Relaxed structures from a DFT study of Ta at the Σ11 (332)[1-10] symmetric tilt grain boundary in fcc Cu

They can include metastable forms and reference structures, such as a clean host or a free molecule. Learned potentials proposed many of the starting structures, and made any amorphous part.

A slab (247 Cu and 1 Ta atoms), relaxed in r2SCAN with the first 40 atoms held:
248
Lattice="10.1135 0 0 5.0567 11.8591 0 0 0 36.2" pbc="T T F"
Cu 3.795 3.041 16.538
Cu 6.323 3.041 16.538
Cu 8.852 3.041 16.538
Cu 11.379 3.041 16.538
Cu 2.531 0.816 16.65
Cu 5.059 0.816 16.65
Cu 7.587 0.816 16.65
Cu 10.115 0.816 16.65
Cu 6.323 10.397 17.02
Cu 8.852 10.397 17.02
Cu 11.379 10.397 17.02
Cu 13.908 10.397 17.02
Cu 3.795 6.149 17.54
Cu 6.323 6.149 17.54
Cu 8.852 6.149 17.54
Cu 11.379 6.149 17.54
Cu 5.059 8.313 17.496
Cu 7.587 8.313 17.496
Cu 10.115 8.313 17.496
Cu 12.644 8.313 17.496
Cu 1.266 0.22 18.663
Cu 3.795 0.22 18.663
Cu 6.323 0.22 18.663
Cu 8.852 0.22 18.663
Cu 2.531 2.384 18.707
Cu 5.059 2.384 18.707
Cu 7.587 2.384 18.707
Cu 10.115 2.384 18.707
Cu 3.795 4.467 19.183
Cu 6.323 4.467 19.183
Cu 8.852 4.467 19.183
Cu 11.379 4.467 19.183
Cu 5.059 6.745 19.553
Cu 7.587 6.745 19.553
Cu 10.115 6.745 19.553
Cu 12.644 6.745 19.553
Cu 6.323 8.971 19.665
Cu 8.852 8.971 19.665
Cu 11.379 8.971 19.665
Cu 13.908 8.971 19.665
Cu 6.32 11.563 6.495
Cu 8.848 11.563 6.495
Cu 11.376 11.562 6.495
Cu 13.905 11.563 6.495
Cu 5.056 9.448 6.797
Cu 7.584 9.448 6.797
Cu 10.112 9.448 6.797
Cu 12.641 9.448 6.797
Cu 3.792 7.311 7.147
Cu 6.32 7.311 7.147
Cu 8.848 7.311 7.147
Cu 11.377 7.311 7.148
Cu 2.527 5.165 7.499
Cu 5.056 5.165 7.499
Cu 7.584 5.165 7.499
Cu 10.113 5.165 7.499
Cu 3.792 3.02 7.851
Cu 6.321 3.021 7.85
Cu 8.849 3.02 7.851
Cu 11.378 3.02 7.85
Cu 2.528 0.906 8.238
Cu 5.056 0.905 8.238
Cu 7.585 0.905 8.238
Cu 10.113 0.906 8.238
Cu 6.321 10.574 8.701
Cu 8.85 10.574 8.7
Cu 11.378 10.574 8.7
Cu 13.907 10.574 8.7
Cu 5.058 8.391 9.038
Cu 7.586 8.391 9.039
Cu 10.114 8.391 9.039
Cu 12.643 8.391 9.039
Cu 3.793 6.219 9.393
Cu 6.322 6.219 9.393
Cu 8.85 6.219 9.393
Cu 11.378 6.219 9.393
Cu 2.53 4.052 9.755
Cu 5.059 4.052 9.755
Cu 7.587 4.052 9.755
Cu 10.115 4.052 9.755
Cu 1.266 1.911 10.168
Cu 3.795 1.911 10.167
Cu 6.323 1.911 10.167
Cu 8.852 1.911 10.167
Cu 5.06 11.649 10.591
Cu 7.589 11.649 10.591
Cu 10.117 11.649 10.591
Cu 12.645 11.649 10.59
Cu 6.324 9.474 10.937
Cu 8.852 9.474 10.936
Cu 11.381 9.474 10.936
Cu 13.91 9.474 10.936
Cu 5.06 7.298 11.287
Cu 7.589 7.298 11.287
Cu 10.117 7.298 11.287
Cu 12.645 7.298 11.287
Cu 3.796 5.125 11.655
Cu 6.325 5.125 11.655
Cu 8.853 5.125 11.655
Cu 11.381 5.125 11.654
Cu 2.531 2.976 12.063
Cu 5.059 2.976 12.063
Cu 7.587 2.975 12.063
Cu 10.115 2.976 12.063
Cu 1.265 0.862 12.523
Cu 3.793 0.861 12.524
Cu 6.322 0.861 12.522
Cu 8.85 0.861 12.524
Cu 5.057 10.546 12.852
Cu 7.585 10.546 12.852
Cu 10.114 10.546 12.85
Cu 12.642 10.546 12.85
Cu 3.792 8.378 13.187
Cu 6.32 8.378 13.188
Cu 8.849 8.378 13.187
Cu 11.377 8.378 13.187
Cu 5.056 6.207 13.545
Cu 7.585 6.207 13.546
Cu 10.114 6.207 13.546
Cu 12.641 6.207 13.546
Cu 3.793 4.03 13.946
Cu 6.322 4.03 13.945
Cu 8.85 4.03 13.946
Cu 11.378 4.029 13.945
Cu 2.53 1.956 14.467
Cu 5.058 1.956 14.467
Cu 7.586 1.956 14.468
Cu 10.114 1.956 14.467
Cu 6.323 11.606 14.767
Cu 8.851 11.605 14.767
Cu 11.379 11.605 14.765
Cu 13.908 11.605 14.767
Cu 5.058 9.427 15.109
Cu 7.587 9.427 15.109
Cu 10.115 9.427 15.109
Cu 12.643 9.428 15.109
Cu 3.795 7.3 15.439
Cu 6.323 7.3 15.44
Cu 8.853 7.3 15.439
Cu 11.38 7.301 15.441
Cu 2.53 5.069 15.775
Cu 5.06 5.069 15.776
Cu 7.587 5.069 15.776
Cu 10.116 5.069 15.775
Cu 5.06 11 20.431
Cu 7.586 11 20.431
Cu 10.116 10.999 20.427
Cu 12.643 10.999 20.427
Cu 1.267 1.371 20.759
Cu 3.795 1.371 20.764
Cu 6.324 1.371 20.766
Cu 8.852 1.371 20.764
Cu 2.53 3.499 21.096
Cu 5.06 3.498 21.096
Cu 7.586 3.498 21.095
Cu 10.115 3.499 21.095
Cu 3.795 5.675 21.437
Cu 6.323 5.677 21.438
Cu 8.852 5.675 21.437
Cu 11.38 5.677 21.437
Cu 5.06 7.891 21.729
Cu 7.585 7.891 21.729
Cu 10.114 7.885 21.737
Cu 12.644 7.886 21.737
Cu 6.322 9.96 22.262
Cu 8.853 9.963 22.259
Cu 11.379 9.958 22.258
Cu 13.905 9.962 22.259
Cu 2.528 0.281 22.659
Cu 5.058 0.279 22.659
Cu 7.584 0.279 22.659
Cu 10.113 0.282 22.66
Cu 1.263 2.448 23.011
Cu 3.789 2.449 23.018
Cu 8.85 2.449 23.019
Cu 6.32 2.453 23.022
Cu 2.528 4.619 23.355
Cu 5.055 4.618 23.355
Cu 7.588 4.618 23.355
Cu 10.114 4.618 23.355
Cu 3.798 6.798 23.673
Cu 6.321 6.794 23.675
Cu 8.844 6.798 23.671
Cu 11.377 6.791 23.684
Cu 5.055 8.905 24.14
Cu 7.588 8.906 24.14
Cu 10.115 8.904 24.146
Cu 12.643 8.903 24.147
Cu 6.323 11.056 24.545
Cu 8.852 11.056 24.546
Cu 13.908 11.057 24.548
Cu 11.38 11.052 24.551
Cu 2.529 1.369 24.919
Cu 5.058 1.368 24.918
Cu 7.587 1.367 24.918
Cu 10.118 1.37 24.92
Cu 3.794 3.539 25.27
Cu 6.324 3.549 25.273
Cu 8.852 3.539 25.271
Cu 11.381 3.545 25.275
Cu 2.543 5.727 25.617
Cu 5.065 5.733 25.606
Cu 7.58 5.733 25.606
Cu 10.102 5.727 25.617
Cu 8.847 7.85 26.046
Cu 3.797 7.851 26.047
Cu 6.322 7.852 26.035
Cu 11.378 7.829 26.05
Cu 5.06 9.99 26.445
Cu 7.583 9.989 26.444
Cu 10.118 9.978 26.45
Cu 12.638 9.978 26.45
Cu 1.264 0.289 26.811
Cu 3.802 0.278 26.806
Cu 6.321 0.287 26.815
Cu 8.841 0.278 26.806
Cu 2.555 2.44 27.19
Cu 10.09 2.44 27.191
Cu 5.068 2.451 27.172
Cu 7.576 2.45 27.172
Cu 3.844 4.638 27.494
Cu 6.321 4.65 27.497
Cu 8.798 4.638 27.495
Ta 11.378 4.668 27.703
Cu 5.063 6.853 27.976
Cu 7.577 6.852 27.977
Cu 10.098 6.911 28.022
Cu 12.654 6.912 28.021
Cu 6.321 8.966 28.362
Cu 8.827 8.998 28.359
Cu 11.376 9.001 28.371
Cu 13.927 8.999 28.359
Cu 5.066 11.119 28.711
Cu 7.575 11.119 28.71
Cu 10.108 11.108 28.717
Cu 12.646 11.108 28.716
Cu 1.264 1.394 29.071
Cu 3.809 1.372 29.072
Cu 6.32 1.373 29.078
Cu 8.833 1.372 29.07
Cu 5.074 3.504 29.422
Cu 7.567 3.504 29.42
Cu 2.55 3.474 29.585
Cu 10.092 3.474 29.586
Cu 3.779 5.608 29.693
Cu 6.32 5.627 29.708
Cu 8.861 5.608 29.695
Cu 11.377 5.703 29.933

A slab (247 Cu and 1 Ta atoms), relaxed in r2SCAN with the first 40 atoms held:
248
Lattice="10.1135 0 0 5.0567 11.8591 0 0 0 36.2" pbc="T T F"
Cu 3.795 3.041 16.538
Cu 6.323 3.041 16.538
Cu 8.852 3.041 16.538
Cu 11.379 3.041 16.538
Cu 2.531 0.816 16.65
Cu 5.059 0.816 16.65
Cu 7.587 0.816 16.65
Cu 10.115 0.816 16.65
Cu 6.323 10.397 17.02
Cu 8.852 10.397 17.02
Cu 11.379 10.397 17.02
Cu 13.908 10.397 17.02
Cu 3.795 6.149 17.54
Cu 6.323 6.149 17.54
Cu 8.852 6.149 17.54
Cu 11.379 6.149 17.54
Cu 5.059 8.313 17.496
Cu 7.587 8.313 17.496
Cu 10.115 8.313 17.496
Cu 12.644 8.313 17.496
Cu 1.266 0.22 18.663
Cu 3.795 0.22 18.663
Cu 6.323 0.22 18.663
Cu 8.852 0.22 18.663
Cu 2.531 2.384 18.707
Cu 5.059 2.384 18.707
Cu 7.587 2.384 18.707
Cu 10.115 2.384 18.707
Cu 3.795 4.467 19.183
Cu 6.323 4.467 19.183
Cu 8.852 4.467 19.183
Cu 11.379 4.467 19.183
Cu 5.059 6.745 19.553
Cu 7.587 6.745 19.553
Cu 10.115 6.745 19.553
Cu 12.644 6.745 19.553
Cu 6.323 8.971 19.665
Cu 8.852 8.971 19.665
Cu 11.379 8.971 19.665
Cu 13.908 8.971 19.665
Cu 6.322 11.564 6.495
Cu 8.85 11.564 6.495
Cu 11.379 11.564 6.495
Cu 13.907 11.564 6.495
Cu 5.058 9.449 6.797
Cu 7.586 9.448 6.797
Cu 10.115 9.448 6.797
Cu 12.643 9.448 6.796
Cu 3.794 7.311 7.146
Cu 6.322 7.311 7.147
Cu 8.851 7.311 7.147
Cu 11.379 7.311 7.147
Cu 2.529 5.165 7.499
Cu 5.058 5.166 7.499
Cu 7.586 5.165 7.499
Cu 10.115 5.165 7.499
Cu 3.794 3.021 7.85
Cu 6.322 3.021 7.85
Cu 11.379 3.021 7.849
Cu 8.851 3.021 7.85
Cu 2.53 0.906 8.239
Cu 5.058 0.906 8.238
Cu 7.587 0.906 8.238
Cu 10.115 0.906 8.239
Cu 6.323 10.575 8.701
Cu 8.851 10.575 8.7
Cu 11.38 10.575 8.701
Cu 13.908 10.575 8.7
Cu 5.06 8.391 9.038
Cu 7.588 8.391 9.038
Cu 10.116 8.391 9.039
Cu 12.645 8.391 9.038
Cu 3.795 6.219 9.393
Cu 6.323 6.219 9.392
Cu 8.851 6.219 9.393
Cu 11.38 6.219 9.393
Cu 2.532 4.052 9.754
Cu 5.06 4.053 9.755
Cu 7.588 4.052 9.755
Cu 10.117 4.052 9.754
Cu 1.268 1.911 10.167
Cu 3.796 1.911 10.168
Cu 6.325 1.911 10.167
Cu 8.853 1.911 10.168
Cu 5.061 11.65 10.592
Cu 7.59 11.65 10.592
Cu 10.119 11.65 10.591
Cu 12.646 11.65 10.591
Cu 6.326 9.474 10.936
Cu 8.854 9.475 10.936
Cu 11.382 9.474 10.936
Cu 13.911 9.475 10.936
Cu 5.061 7.298 11.287
Cu 7.59 7.298 11.287
Cu 10.118 7.298 11.287
Cu 12.646 7.298 11.287
Cu 3.797 5.126 11.654
Cu 6.326 5.126 11.654
Cu 8.854 5.125 11.654
Cu 11.382 5.125 11.654
Cu 2.531 2.976 12.063
Cu 5.06 2.976 12.063
Cu 7.588 2.976 12.063
Cu 10.117 2.976 12.063
Cu 1.266 0.862 12.523
Cu 3.795 0.862 12.524
Cu 6.323 0.862 12.523
Cu 8.851 0.861 12.524
Cu 5.058 10.546 12.851
Cu 7.585 10.546 12.852
Cu 10.115 10.547 12.85
Cu 12.642 10.547 12.85
Cu 3.792 8.378 13.187
Cu 6.321 8.378 13.188
Cu 8.849 8.378 13.187
Cu 11.377 8.378 13.188
Cu 5.057 6.207 13.545
Cu 7.585 6.207 13.545
Cu 10.114 6.207 13.545
Cu 12.641 6.207 13.545
Cu 3.794 4.03 13.945
Cu 6.322 4.029 13.946
Cu 8.85 4.03 13.946
Cu 11.379 4.03 13.946
Cu 2.53 1.956 14.468
Cu 5.058 1.956 14.468
Cu 7.587 1.956 14.468
Cu 10.115 1.956 14.468
Cu 6.323 11.606 14.767
Cu 8.852 11.605 14.767
Cu 11.38 11.606 14.767
Cu 13.909 11.605 14.767
Cu 5.059 9.427 15.11
Cu 7.587 9.427 15.11
Cu 10.116 9.428 15.108
Cu 12.644 9.428 15.109
Cu 3.795 7.3 15.439
Cu 6.324 7.299 15.438
Cu 8.853 7.3 15.439
Cu 11.381 7.301 15.441
Cu 2.531 5.069 15.776
Cu 5.06 5.069 15.776
Cu 7.587 5.069 15.776
Cu 10.116 5.069 15.775
Cu 5.058 11 20.431
Cu 7.588 11 20.431
Cu 10.117 10.998 20.431
Cu 12.643 10.998 20.43
Cu 1.267 1.369 20.766
Cu 3.795 1.367 20.766
Cu 6.324 1.369 20.765
Cu 8.853 1.367 20.766
Cu 2.53 3.496 21.095
Cu 5.061 3.498 21.087
Cu 7.585 3.498 21.088
Cu 10.116 3.496 21.095
Cu 3.793 5.675 21.435
Cu 6.324 5.675 21.434
Cu 8.854 5.676 21.436
Cu 11.38 5.676 21.436
Cu 5.057 7.885 21.735
Cu 7.589 7.886 21.734
Cu 10.118 7.89 21.736
Cu 12.643 7.889 21.736
Cu 6.322 9.954 22.25
Cu 8.849 9.963 22.265
Cu 11.379 9.964 22.267
Cu 13.908 9.962 22.265
Cu 2.528 0.278 22.665
Cu 5.056 0.278 22.665
Cu 7.587 0.278 22.664
Cu 10.114 0.277 22.665
Cu 1.264 2.447 23.021
Cu 6.321 2.449 23.014
Cu 3.798 2.455 23.009
Cu 8.843 2.455 23.008
Cu 5.056 4.617 23.347
Cu 7.587 4.617 23.347
Cu 2.527 4.613 23.355
Cu 10.115 4.614 23.354
Cu 3.789 6.788 23.676
Cu 6.321 6.787 23.674
Cu 8.853 6.789 23.675
Cu 11.378 6.788 23.682
Cu 5.057 8.898 24.137
Cu 7.588 8.897 24.137
Cu 10.116 8.905 24.144
Cu 12.643 8.904 24.145
Cu 6.323 11.044 24.55
Cu 8.854 11.053 24.562
Cu 11.381 11.058 24.559
Cu 13.906 11.053 24.562
Cu 2.545 1.376 24.923
Cu 5.064 1.379 24.915
Cu 7.583 1.378 24.916
Cu 10.102 1.375 24.924
Cu 11.38 3.535 25.278
Cu 3.801 3.556 25.267
Cu 6.324 3.554 25.262
Cu 8.847 3.555 25.267
Cu 2.524 5.708 25.614
Cu 5.06 5.725 25.605
Cu 7.587 5.724 25.605
Cu 10.123 5.709 25.614
Cu 3.78 7.817 26.029
Cu 6.323 7.834 26.034
Cu 8.866 7.817 26.028
Cu 11.379 7.836 26.043
Cu 5.024 9.94 26.456
Cu 7.622 9.94 26.457
Cu 10.127 9.97 26.461
Cu 12.631 9.97 26.461
Cu 3.842 0.283 26.829
Cu 6.322 0.295 26.81
Cu 8.802 0.283 26.829
Ta 1.266 0.268 26.978
Cu 2.55 2.519 27.194
Cu 5.065 2.479 27.166
Cu 7.578 2.478 27.166
Cu 10.094 2.518 27.195
Cu 3.808 4.68 27.509
Cu 6.322 4.663 27.502
Cu 8.834 4.679 27.509
Cu 11.377 4.673 27.519
Cu 10.112 6.841 27.976
Cu 12.643 6.839 27.975
Cu 5.062 6.858 27.97
Cu 7.58 6.858 27.969
Cu 8.867 8.94 28.373
Cu 11.378 8.942 28.385
Cu 13.888 8.939 28.371
Cu 6.321 8.984 28.356
Cu 10.134 11.09 28.724
Cu 12.62 11.09 28.724
Cu 5.019 11.064 28.892
Cu 7.623 11.064 28.892
Cu 3.789 1.397 29.058
Cu 6.321 1.396 29.056
Cu 8.853 1.397 29.059
Cu 1.264 1.408 29.254
Cu 5.058 3.536 29.408
Cu 7.585 3.536 29.408
Cu 2.534 3.563 29.431
Cu 10.108 3.563 29.432
Cu 3.802 5.659 29.722
Cu 6.321 5.654 29.713
Cu 8.841 5.66 29.721
Cu 11.378 5.661 29.735

A slab (248 Cu and 1 Ta atoms), relaxed in r2SCAN with the first 40 atoms held:
249
Lattice="10.1135 0 0 5.0567 11.8591 0 0 0 36.2" pbc="T T F"
Cu 3.795 3.041 16.538
Cu 6.323 3.041 16.538
Cu 8.852 3.041 16.538
Cu 11.379 3.041 16.538
Cu 2.531 0.816 16.65
Cu 5.059 0.816 16.65
Cu 7.587 0.816 16.65
Cu 10.115 0.816 16.65
Cu 6.323 10.397 17.02
Cu 8.852 10.397 17.02
Cu 11.379 10.397 17.02
Cu 13.908 10.397 17.02
Cu 3.795 6.149 17.54
Cu 6.323 6.149 17.54
Cu 8.852 6.149 17.54
Cu 11.379 6.149 17.54
Cu 5.059 8.313 17.496
Cu 7.587 8.313 17.496
Cu 10.115 8.313 17.496
Cu 12.644 8.313 17.496
Cu 1.266 0.22 18.663
Cu 3.795 0.22 18.663
Cu 6.323 0.22 18.663
Cu 8.852 0.22 18.663
Cu 2.531 2.384 18.707
Cu 5.059 2.384 18.707
Cu 7.587 2.384 18.707
Cu 10.115 2.384 18.707
Cu 3.795 4.467 19.183
Cu 6.323 4.467 19.183
Cu 8.852 4.467 19.183
Cu 11.379 4.467 19.183
Cu 5.059 6.745 19.553
Cu 7.587 6.745 19.553
Cu 10.115 6.745 19.553
Cu 12.644 6.745 19.553
Cu 6.323 8.971 19.665
Cu 8.852 8.971 19.665
Cu 11.379 8.971 19.665
Cu 13.908 8.971 19.665
Cu 2.524 1.862 5.977
Cu 6.293 11.583 6.32
Cu 8.877 11.585 6.321
Cu 11.397 11.552 6.469
Cu 13.886 11.552 6.47
Cu 12.642 9.441 6.764
Cu 5.045 9.45 6.782
Cu 7.585 9.485 6.787
Cu 10.125 9.45 6.781
Cu 3.794 7.32 7.128
Cu 6.33 7.342 7.132
Cu 8.841 7.341 7.132
Cu 11.376 7.32 7.126
Cu 2.528 5.184 7.452
Cu 5.079 5.21 7.48
Cu 7.585 5.189 7.486
Cu 10.091 5.21 7.479
Cu 6.334 3.043 7.835
Cu 8.836 3.043 7.835
Cu 3.827 3.075 7.758
Cu 11.342 3.075 7.759
Ta 2.529 0.864 8.215
Cu 5.104 0.912 8.201
Cu 7.586 0.909 8.236
Cu 10.067 0.914 8.2
Cu 6.288 10.523 8.683
Cu 8.885 10.523 8.681
Cu 11.389 10.566 8.686
Cu 13.897 10.565 8.685
Cu 5.042 8.368 9.038
Cu 7.587 8.379 9.033
Cu 10.131 8.368 9.037
Cu 12.643 8.385 9.026
Cu 3.782 6.202 9.376
Cu 6.32 6.223 9.389
Cu 8.852 6.221 9.389
Cu 11.389 6.201 9.375
Cu 2.53 4.024 9.731
Cu 5.058 4.059 9.737
Cu 10.115 4.058 9.738
Cu 7.586 4.063 9.751
Cu 1.237 1.931 10.203
Cu 3.823 1.931 10.203
Cu 6.329 1.922 10.165
Cu 8.845 1.922 10.165
Cu 5.061 11.645 10.572
Cu 7.588 11.627 10.628
Cu 10.114 11.646 10.572
Cu 12.645 11.65 10.581
Cu 6.324 9.46 10.94
Cu 8.853 9.459 10.941
Cu 11.381 9.472 10.927
Cu 13.908 9.471 10.926
Cu 5.054 7.292 11.282
Cu 7.588 7.29 11.285
Cu 10.122 7.292 11.282
Cu 12.644 7.288 11.278
Cu 3.795 5.118 11.643
Cu 11.382 5.119 11.643
Cu 6.322 5.122 11.651
Cu 8.855 5.123 11.652
Cu 2.53 2.978 12.075
Cu 5.072 2.986 12.082
Cu 7.587 2.977 12.063
Cu 10.101 2.986 12.084
Cu 1.262 0.86 12.534
Cu 3.796 0.86 12.534
Cu 6.32 0.859 12.513
Cu 8.852 0.859 12.513
Cu 5.058 10.545 12.843
Cu 10.113 10.545 12.843
Cu 12.642 10.547 12.842
Cu 7.586 10.533 12.873
Cu 3.79 8.377 13.18
Cu 6.32 8.373 13.187
Cu 8.85 8.373 13.188
Cu 11.38 8.378 13.181
Cu 5.054 6.206 13.541
Cu 7.586 6.203 13.543
Cu 10.117 6.206 13.541
Cu 12.642 6.202 13.542
Cu 3.795 4.031 13.947
Cu 11.378 4.031 13.946
Cu 6.329 4.034 13.956
Cu 8.845 4.034 13.956
Cu 2.53 1.957 14.473
Cu 5.061 1.955 14.47
Cu 7.588 1.954 14.463
Cu 10.114 1.955 14.469
Cu 6.322 11.603 14.769
Cu 8.853 11.603 14.769
Cu 11.381 11.605 14.761
Cu 13.908 11.604 14.762
Cu 5.058 9.425 15.108
Cu 7.588 9.419 15.121
Cu 10.117 9.426 15.107
Cu 12.645 9.428 15.106
Cu 3.794 7.3 15.436
Cu 6.324 7.297 15.437
Cu 8.854 7.297 15.437
Cu 11.383 7.3 15.437
Cu 2.531 5.068 15.778
Cu 5.058 5.07 15.774
Cu 7.587 5.072 15.785
Cu 10.117 5.069 15.775
Cu 5.059 10.999 20.428
Cu 7.587 10.998 20.426
Cu 10.116 10.999 20.428
Cu 12.644 10.998 20.426
Cu 1.266 1.371 20.764
Cu 3.795 1.371 20.764
Cu 6.324 1.371 20.764
Cu 8.851 1.371 20.764
Cu 2.53 3.498 21.094
Cu 5.058 3.498 21.094
Cu 7.586 3.498 21.094
Cu 10.115 3.498 21.094
Cu 3.794 5.676 21.436
Cu 6.322 5.675 21.438
Cu 8.851 5.675 21.438
Cu 11.379 5.676 21.436
Cu 5.057 7.885 21.735
Cu 7.586 7.885 21.734
Cu 10.114 7.885 21.735
Cu 12.642 7.884 21.736
Cu 6.321 9.959 22.258
Cu 8.849 9.959 22.258
Cu 11.378 9.959 22.257
Cu 13.906 9.959 22.257
Cu 2.527 0.277 22.657
Cu 5.056 0.278 22.657
Cu 7.584 0.277 22.657
Cu 10.112 0.278 22.657
Cu 1.263 2.449 23.016
Cu 3.791 2.449 23.016
Cu 6.32 2.449 23.015
Cu 8.848 2.449 23.015
Cu 2.528 4.616 23.352
Cu 5.056 4.616 23.353
Cu 7.585 4.616 23.352
Cu 10.114 4.616 23.353
Cu 3.793 6.79 23.68
Cu 6.321 6.79 23.68
Cu 8.85 6.791 23.68
Cu 11.378 6.79 23.68
Cu 5.058 8.905 24.14
Cu 7.587 8.905 24.139
Cu 10.115 8.905 24.14
Cu 12.644 8.904 24.14
Cu 6.324 11.055 24.548
Cu 8.853 11.055 24.548
Cu 11.381 11.054 24.548
Cu 13.91 11.054 24.548
Cu 2.532 1.368 24.916
Cu 5.06 1.368 24.916
Cu 7.588 1.368 24.915
Cu 10.117 1.368 24.916
Cu 3.795 3.544 25.268
Cu 6.324 3.544 25.267
Cu 8.853 3.544 25.267
Cu 11.381 3.543 25.267
Cu 2.532 5.719 25.612
Cu 5.06 5.719 25.613
Cu 7.588 5.719 25.612
Cu 10.116 5.719 25.613
Cu 3.795 7.84 26.036
Cu 6.323 7.84 26.035
Cu 8.852 7.84 26.035
Cu 11.38 7.84 26.036
Cu 5.059 9.981 26.448
Cu 7.587 9.981 26.447
Cu 10.115 9.981 26.448
Cu 12.643 9.981 26.447
Cu 1.265 0.289 26.81
Cu 3.793 0.289 26.811
Cu 6.321 0.289 26.81
Cu 8.85 0.289 26.81
Cu 2.529 2.46 27.166
Cu 5.058 2.461 27.165
Cu 7.586 2.46 27.164
Cu 10.114 2.461 27.165
Cu 3.793 4.644 27.503
Cu 6.321 4.644 27.503
Cu 8.85 4.644 27.502
Cu 11.378 4.644 27.503
Cu 5.056 6.835 27.965
Cu 7.585 6.835 27.964
Cu 10.113 6.835 27.965
Cu 12.641 6.835 27.965
Cu 6.321 8.949 28.352
Cu 8.849 8.95 28.352
Cu 11.377 8.949 28.352
Cu 13.906 8.949 28.352
Cu 5.056 11.094 28.703
Cu 7.584 11.094 28.703
Cu 10.112 11.094 28.704
Cu 12.641 11.094 28.703
Cu 1.263 1.38 29.056
Cu 3.792 1.381 29.056
Cu 6.32 1.381 29.056
Cu 8.848 1.381 29.055
Cu 2.527 3.518 29.407
Cu 5.056 3.518 29.407
Cu 7.584 3.518 29.406
Cu 10.112 3.518 29.406
Cu 3.791 5.634 29.709
Cu 6.32 5.633 29.708
Cu 8.848 5.633 29.708
Cu 11.376 5.633 29.708
